First-principles data

AlH(CH$_{3}$)$_{2}$* → AlH(CH$_{3}$)* + CH$_{3}$* on Cp-precovered (2.4 nm⁻²) Al/Ni-terminated NiAl(110), 1.64 nm² surface supercell / harmonic transition-state theory on r²SCAN+rVV10//rev-vdW-DF2 (remark: the same calculation in rev-vdW-DF2 missed its lab check on clean surfaces' barriers; the layer rearranges into a higher form than its reference, and a lower one may exist; the search may have missed a lower arrangement of the layer) / log10 of the forward rate constant in s⁻¹ (200 °C) 6.1 / log10 of the forward rate constant in s⁻¹ (300 °C) 7.3 / log10 of the forward rate constant in s⁻¹ (400 °C) 8.1
cyclo[CCCH$_{2}$CH$_{2}$CCCH$_{2}$CH$_{2}$]* + O* → cyclo[CCCH$_{2}$CH$_{2}$CCCH$_{2}$CH]* + OH* on Ir(100) / rev-vdW-DF2 / C-H distance in the transition state (breaking bond) 1.49 Å / H-O distance in the transition state (forming bond) 1.15 Å / magnitude of the transition state's imaginary frequency (rigid slab) 1186 cm-1 / net Bader charge on the adsorbate in the transition state -1.18 e / zero-point correction to the forward barrier -0.19 eV
interstitial H impurity in the subsurface of Rh(211) (stepped), areal hydrogen concentration 1.4 nm⁻², lowest-energy configuration with the atom 2.15–4.3 Å below the surface / rev-vdW-DF2 / vibrational frequency of H in the fixed host (lowest of three modes) 582 cm⁻¹ / vibrational frequency of H in the fixed host (middle of three modes) 594 cm⁻¹ / vibrational frequency of H in the fixed host (highest of three modes) 619 cm⁻¹
reaction Co(iPr-amd)2(g) + 3/2 chd(g) → Co(s) + 21/2 C2H4(g) + 4 HCN(g), chd: 1,3-cyclohexadiene, iPr-amd: N,N'-diisopropylacetamidinate / ωB97M(2) with measured sublimation enthalpies (remark: the same calculation in ωB97M-V missed its lab check) / reaction enthalpy at 298 K 11.33 eV
the product complex of the gas-phase ligand exchange RhH2Cl + AlH3 → RhH3 + AlH2Cl, singlet / r²SCAN-D4//ωB97X-D3(BJ) (remark: not checked against measurements) / enthalpy at 298 K relative to the separated reactants -308.5 kJ/mol
gaseous Ge(OH)(iPr-amd), name: (N,N'-diisopropylacetamidinato)(hydroxo)germanium / binary-encounter-Bethe (BEB) theory on G0W0 levels//ωB97X-D3(BJ) (remark: not checked against measurements) / electron-impact ionization rate coefficient (Maxwellian electrons, kT = 2 eV) 1e-15 m³/s / electron-impact ionization rate coefficient (Maxwellian electrons, kT = 3 eV) 7.3e-15 m³/s / electron-impact ionization rate coefficient (Maxwellian electrons, kT = 5 eV) 4.5e-14 m³/s / electron-impact ionization rate coefficient (Maxwellian electrons, kT = 10 eV) 2.3e-13 m³/s
bixbyite In$_{2}$O$_{3}$ [Ia$\bar{3}$], zinc–gallium defect pair (Zn$_{In}$–Ga$_{In}$), charge 0, spin 1/2, on the In site with 6 O at a mean 2.18 Å and the In site with 6 O at a mean 2.19 Å, about C1 symmetry, nucleus: O with 1 Ga at 2.12 Å and 2 In at 2.21 to 2.31 Å, with the most spin / PBEsol on HSE06 geometries (remark: a lower, rearranged state exists) / isotropic ¹⁷O hyperfine coupling a -24.4 MHz / axial ¹⁷O hyperfine coupling b (A∥ = a + 2b) -85.8 MHz / quadrupole coupling eQVzz/h of ¹⁷O -7.47 MHz / net spin on the atom (in its Voronoi cell) 0.586 electrons
B-Nb$_{2}$O$_{5}$ [C2/c], niobium-site copper / r2SCAN (remark: the spin is unsure) / unpaired electrons (charge +1) 1 / unpaired electrons (charge -2) 2 / unpaired electrons (charge -3) 1 / unpaired electrons (charge -4) 0.0 / local moment on the Cu atom (charge +1, in its PAW sphere) -0.09 μB / local moment on the Cu atom (charge -2, in its PAW sphere) 1.00 μB
a Ga vacancy near the interface of HfO2 on GaN(0001), 0.9 Å into the GaN from interface 1, the Ga face, (0001), of GaN against HfO2, at a site bonded to 3 N + 1 O / TASK (remark: one site in one model; shallow levels aren't counted; the defect moves or rebonds away from this site; includes a wider rearrangement of the stack) / stable charge with the Fermi level at the VBM of GaN 4 e / stable charge with the Fermi level at the CBM of GaN -3 e
wurtzite-type Al$_{0.67}$Sc$_{0.33}$N(0001) capacitor with Ti-terminated TiN(111) electrodes at zero bias, 8 cation planes thick, ordered alloy with zigzag chains of the rarer cation, rock-salt TiN strained to fit the film, abrupt single-domain model, polarized from bottom to top, with one N vacancy in the outermost layer at the top interface, one per 55 Å², neutral cell / RPBE on r²SCAN+rVV10 geometries (remark: not checked against measurements; the electrode is strained by up to 5.6%) / vacancy formation energy (relative to N2 at 0 K, uncorrected) 2.40 eV
uncovered (0001) face of ruthenium, band of the skeletal bend at CH bonded to two C and Ru (mixed with the skeletal bend at CH bonded to two C and two Ru; antisymmetric Ru-C stretch of CH bonded to two C and Ru; the 4th highest in wavenumber of 4 such; one mode per cell) at the reacting site after the step RuCp2 → C10H9Ru* + H* (RuCp2 dissociates at a C-H bond of a ring), 1.0 nm² supercell / PBEsol (remark: such values missed their lab check in r2SCAN+rVV10; the product may have lower forms) / harmonic wavenumber 552 cm-1
the gas-phase ligand exchange Cu(acac)2 + Al(CH3)3 → Cu(acac)(CH3) + Al(acac)(CH3)2, acac: acetylacetonate / ωB97M-V//ωB97X-D3(BJ) (remark: not checked against measurements) / reaction enthalpy at 298 K -93.7 kJ/mol / Gibbs energy of reaction at 100 °C and 1 bar -99.0 kJ/mol / Gibbs energy of reaction at 200 °C and 1 bar -101.0 kJ/mol / Gibbs energy of reaction at 300 °C and 1 bar -103.2 kJ/mol / Gibbs energy of reaction at 400 °C and 1 bar -105.4 kJ/mol
ZnO, zinc-site nickel, 0 charge state, spin-1, near-Cs symmetry / DD-PBE0 on HSE06 geometries / net spin on all the Ni atoms 1.78 electrons / net spin on all the O atoms 0.21 electrons / net spin on all the Zn atoms 0.01 electrons
reaction of the OH⁻ anion with Ge(SiH$_{3}$)(OH)$_{2}$–SiH$_{3}$ (model compound for SiGe) that cleaves the Ge–Si linkage in water, 1 extra explicit H2O, 1 M etchant, associative mechanism / DLPNO-CCSD(T)/CBS//B3LYP-D4 plus ωB97M-V/SMD solvation (remark: this method missed its lab check; the change with temperature is unreliable; with so few waters the barrier may be far off; ωB97M-V's barriers for Ge and SiGe are far above those from measured etch rates) / log10 of the Eyring rate per bond in s⁻¹ (80 °C, 1 mol/L of etchant) 2.3
reaction TiF2* → TiF* + F* on Al-terminated γ-TiAl(110) precovered with 17.5 Al per nm², 1.37 nm² surface supercell / RPBE//rev-vdW-DF2 (remark: this method puts whole depositions too far uphill) / reaction energy (each species adsorbed separately) 0.07 eV
monoclinic GaAl$_{7}$N$_{8}$ [Cm], aluminum-site erbium, alloy with ordered site occupancy, 2a crystallographic site with 4 adjacent nitrogen atoms, 1.90 Å away on average / r2SCAN / unpaired electrons outside 4f shells (charge +1) 1 / unpaired electrons outside 4f shells (charge 0) 0.0
homogeneous gas-phase protolytic reaction between Ti(CH$_{3}$O)$_{2}$I$_{2}$ and CH$_{3}$OH producing Ti(CH$_{3}$O)$_{3}$I and HI / ωB97M-V//ωB97X-D3(BJ) (remark: this method missed its lab check on activation energies; the saddle lies below the separated products) / activation enthalpy at 298 K (from separated reactants, singlet path) -5.5 kJ/mol
bare Au(111), ordered monolayer of the carboxylic acid C8H8O2 (R-COOH → RCOO* + ½ H2, R = benzyl), 3.43 molecules per nm², 1 per cell / optB88-vdW on rev-vdW-DF2 geometries (remark: this kind of calculation missed its lab check; such changes were mostly too negative; noisy by about 0.05 eV; without the herringbone reconstruction) / change in work function on coating -0.59 eV
RuSi [Pm-3m], Cd migration by the vacancy mechanism, on Si's site, paired with a vacancy of Si / PBEsol on r²SCAN geometries (remark: the same calculation in r2SCAN missed its lab check; may not be converged with the cell's size) / activation energy of diffusion at a fixed vacancy concentration 2.37 eV
Si(100)(2×1) with two Cl atoms per dimer (one on each Si), etch step Cl2(g) → Cl (on the site's neighbour Si and the site's own Sn) + Cl (on the site's own Sn), with the surface's Si-Sn (the named bond) parted (the first reaction of Cl2 near the Sn-Si back bond of (*Si)2SnCl2; once the site has reacted with 1 Cl2; Sn in place of the reacting Si atom), 1.18 nm² supercell / r²SCAN+rVV10 (remark: not checked against measurements; includes the strain of a crowded layer) / adsorption energy before reaction (negative if bound) -0.26 eV / reaction energy (from the separated reactants to the product) -2.23 eV
MgO, magnesium-site tin, total magnetic moment 1 μB for q = +1 and 0 μB for q = 0 / r2SCAN (remark: one charge is never the lowest (negative U); such energies were too low in their lab check) / vertical emission energy if radiative (electron capture at charge +1) 0.79 eV / vertical photoionization energy (electron release from charge 0) 3.41 eV / vertical emission energy if radiative (hole capture at charge 0) 2.28 eV / vertical photoionization energy (hole release from charge +1) 4.90 eV
AlCpCl2* dissociating to AlCpCl* + Cl* on the mixed Al/Ru termination of RuAl(110) / optB88-vdW//rev-vdW-DF2 (remark: the same calculation in rev-vdW-DF2 missed its lab check; an adsorbate's ring lies on the surface, and has nearly left its metal; the top lies below the separated reactants or products) / activation barrier from the adsorbed reactant 0.29 eV
formation of adsorbed 1,3-cyclohexadiene and H* from cyclo[CH$_{2}$CH$_{2}$CH$_{2}$CHCHCH]* on Pt(111), chd: 1,3-cyclohexadiene / optB88-vdW//rev-vdW-DF2 (remark: the same calculation in rev-vdW-DF2 missed its lab check) / activation barrier from the adsorbed reactant 0.93 eV
reaction SiCl$_{4}$* → SiCl$_{3}$* + Cl* on Si-terminated CoSi$_{2}$(111) precovered with 3.4 acac per nm², 1.49 nm² cell, acac: acetylacetonate / rev-vdW-DF2 (remark: the layer has a lower arrangement that the search missed; the barrier may be too high, as the path starts above the reactants' lowest state; the surface itself rearranges; counts from the reactant's rearranged layer; the top may be too high, as its layer is in a higher form than the reactant's; the barrier may be too low, as DFT didn't follow the whole path) / Si-Cl distance in the transition state (breaking bond) 2.36 Å / magnitude of the transition state's imaginary frequency (rigid slab) 165 cm-1 / net Bader charge on the adsorbate in the transition state -0.69 e / zero-point correction to the forward barrier -0.05 eV
m-HfO$_{2}$, tungsten–strontium defect pair (W$_{Hf}$–Sr$_{Hf}$), charge -1, spin 1/2, about C1 symmetry, nucleus: O with 1 W at 1.95 Å and 2 Hf at 2.14 to 2.16 Å, 1.95 Å from the atom with the most spin / PBEsol on HSE06 geometries / isotropic ¹⁷O hyperfine coupling a 2.91 MHz / axial ¹⁷O hyperfine coupling b (A∥ = a + 2b) -5.18 MHz / quadrupole coupling eQVzz/h of ¹⁷O -2.59 MHz / net spin on the atom (in its Voronoi cell) 0.041 electrons
cubic Ni$_{3}$Al [Pm$\bar{3}$m], randomly distributed Al vacancies, defect site fraction 5.8/100 overall, 23% on Al sites, FM initial guess, static ions, mean over x, y and z, σ = σ_↑ + σ_↓ / PBEsol + Kubo-Greenwood (remark: spin mixing could raise it; spin-orbit coupling, which is left out, would probably raise it; any ferromagnetism of this host is weak, and may not be real) / residual resistivity 29.3 μΩ cm / residual resistivity per defect concentration 5.1 μΩ cm per % of sites
Zr on Ta's site in amorphous Ta50N32O18, mean over sites / r2SCAN (remark: not checked against measurements; a learned potential made the glass; sites were chosen for an easy hop of the host's atom) / binding energy to a neighbouring Ta vacancy (positive if they attract) 0.38 eV / barrier to hop into a neighbouring Ta vacancy 0.85 eV / activation energy of the vacancy hop relative to Ta's own (barrier difference less binding) -1.02 eV
homogeneous gas-phase protolytic reaction between W(NH$_{2}$)$_{3}$Br$_{2}$ and NH$_{3}$ producing W(NH$_{2}$)$_{4}$Br and HBr / PBE0-D3(BJ)//ωB97X-D3(BJ) (remark: the same calculation in ωB97M-V missed its lab check on transition metals' reaction enthalpies; strong spin-orbit coupling is left out) / reaction enthalpy at 298 K 70.9 kJ/mol
Ti3SiC2 [P63/mmc], Ga migration by the vacancy mechanism, on Si's site, paired with a vacancy of Si / r2SCAN (remark: not checked against measurements; activation energies built on it missed their lab check) / migration barrier (within the (001) plane) 0.86 eV / top of the highest hop in which the guest moves (above the lowest guest-vacancy pair) 0.86 eV
a-In–Ga–Zn–O with cation ratio In:Ga:Zn = 1:2:1, O atom (neighbours Ga at 1.95 Å (which has 4 O), Zn at 2.07 Å (3 O), Zn at 2.09 Å (5 O), In at 2.11 Å (4 O); 2.42 Å from the defect) at an O vacancy (charge 0; the missing O was bonded to 1 In, 1 Ga and 1 Zn; nearest metals Ga at 1.6 Å, Zn at 1.8 Å, In at 2.5 Å, Zn at 3.2 Å and Ga at 3.3 Å), 1 eV smearing, energy calibration from the experimental ZnO peak position / r²SCAN with a full core hole (remark: not checked against measurements; a learned potential made the glass) / peak cross-section of the O K-edge absorption (1st of 3 peaks) 0.39 Mb / peak cross-section of the O K-edge absorption (2nd of 3 peaks) 1.41 Mb / peak cross-section of the O K-edge absorption (3rd of 3 peaks) 0.54 Mb
Janus H-MoSTe monolayer (Te-Mo-S, S facing up) on a single MoSe$_{2}$ layer in AbA CaC registry, stacking listed bottom to top, anions in uppercase, layers strained to a common in-plane lattice constant / r²SCAN+rVV10 (remark: not checked against measurements) / energy relative to AbA BcB stacking -6.71 meV per unit cell / interlayer spacing between the facing atomic planes 3.454 Å / electrostatic potential step (vacuum above minus below) -1359.1 mV / interlayer shear mode of rigid layers 16.4 cm-1 / interlayer breathing mode of rigid layers 27.8 cm-1 / electron transfer from the lower layer to the upper -5.73 ×10¹² cm⁻²
interfacial N dangling bond backed by three Ga, with H added, in Si$_{3}$N$_{4}$/GaN(1$\bar{1}$00), within GaN, 1.1 Å from interface no. 2 / r2SCAN (remark: one site in one model; a lower structure may be missing; not checked against measurements) / binding energy (positive if bound) relative to interstitial H 5.3 Å into the GaN (Fermi level at the VBM of GaN) 2.22 eV / binding energy (positive if bound) relative to interstitial H 5.3 Å into the GaN (Fermi level at mid-gap of GaN) 3.27 eV / binding energy (positive if bound) relative to interstitial H 5.3 Å into the GaN (Fermi level at the CBM of GaN) 2.91 eV